Calculated properties

Se1 Te1 W1, 2D slab, bilayer, 180° twist, Te on top of W by PBE+D3(BJ) -> calculated minimum direct band gap 0.967 eV
S1 Sb2 Se1 Te1, 2D slab, bilayer, 0° twist, Te atop Sb by HSE03 -> calculated minimum direct band gap 0.548 eV
SnZnTe2, sheet by LDA -> calculated minimum direct band gap 1.145 eV
S1 Se1 Sn1, 2D slab by PBE0@PBE -> calculated minimum direct band gap 2.884 eV
Bi1 Sb1 Se2 Te1, 2D slab, bilayer, 180° twist, Se on top of Te by LDA -> calculated minimum direct band gap 0.590 eV
S1 Se1 W1, 2D slab, 180°-twisted bilayer with S in the hollow position by HSE06 -> calculated minimum direct band gap 1.683 eV
tungsten diselenide (WSe$_{2}$), 2D slab, bilayer, 180° twist, Se on top of W by HSE06 (remark: doubtful: the step to a band edge, which was taken from another method's bands, may not hold here) -> calculated minimum direct band gap 2.175 eV
molybdenum ditelluride (MoTe$_{2}$), 2D slab, bilayer, 180° twist, Te on top of Mo by HSE06@PBE -> calculated minimum direct band gap 1.602 eV
zirconium disulfide (ZrS$_{2}$), 2D slab, bilayer, 0° twist, S atop Zr by r²SCAN -> calculated minimum direct band gap 1.982 eV
copper(I) iodide (CuI), 2D slab, parallel-stacked bilayer, I on top of I by HSE03 -> calculated minimum direct band gap 2.876 eV
indium monosulfide (InS), 2D slab by HSE06@PBE -> calculated minimum direct band gap 2.755 eV
indium monotelluride (InTe), 2D slab, bilayer, 180° twist, Te on top of In by HSE06 -> calculated minimum direct band gap 1.701 eV
Al2SeS, sheet, two layers, turned 180°, Se over S by BLYP+D3 -> calculated minimum direct band gap 2.736 eV
tin disulfide (SnS$_{2}$), 2D slab by HSE06 -> calculated minimum direct band gap 2.713 eV
tungsten ditelluride (WTe$_{2}$), 2D slab, 180°-twisted bilayer with Te in the hollow position by HSE06@PBE (remark: doubtful: the step to a band edge, which was taken from another method's bands, may not hold here) -> calculated minimum direct band gap 1.572 eV
GaSe, sheet, two layers, turned 180°, Se over Se by HSE06 -> calculated minimum direct band gap 2.600 eV
hafnium diselenide (HfSe$_{2}$), 2D slab by HSE06+D3(BJ)-ATM -> calculated minimum direct band gap 2.256 eV
Ge1 Sb2 Se4, 2D slab by LDA (remark: doubtful: the gap is so narrow that the bands may be crossed or inverted) -> calculated minimum direct band gap 0.442 eV
lead selenide (PbSe), 2D slab, bilayer, 0° twist, Pb atop Se by HSE06@PBE -> calculated minimum direct band gap 1.253 eV
Bi1 Sb1 Se1 Te2, 2D slab, bilayer, 180° twist, Te on top of Se by HSE06 -> calculated minimum direct band gap 0.809 eV
Ga1 S1 Sb1 Se2, 2D slab, bilayer, 180° twist, Se on top of S by HSEsol -> calculated minimum direct band gap 1.544 eV